| compound | space group | functional | mean bond length at the Mo site for 6-fold coordination [Å] |
|---|---|---|---|
| Mo3S3Se2Te | No. 8 | r²SCAN+D3(BJ) | 2.496 |